Simulation summary

PW6B95-D3(BJ)//ωB97X-D3(BJ) gives the reactant complex of the gas-phase abstraction Al(CH3)2Cl + SiCl3 → Al(CH3)2 + SiCl4 (doublet) (remark: not checked against measurements) a relative enthalpy at 298 K (vs. separated reactants) of -37.0 kJ mol⁻¹. r2SCAN+rVV10 gives a surface Mo atom (bonded to 2 O and 10 Mo, and to O and C of the adsorbate; 1.0 Å below the adsorbate-free surface's top heavy atom) beside intact adsorbed W(CO)6 on Mo(110), with half a layer of O in threefold hollows (2×1) (coverage 0.89 per nm²) (remark: at best metastable, as a reacted form is lower) a length of the shortest molybdenum–oxygen bond of 2.05 Å, a maximum bond distance r_max(Mo–O) of 2.08 Å, a shortest Mo–Mo bond of 2.63 Å, a length of the longest molybdenum–molybdenum bond of 3.22 Å, a molybdenum–oxygen bond distance to the adsorbate of 2.21 Å and a molybdenum–carbon bond distance to the adsorbate of 2.48 Å.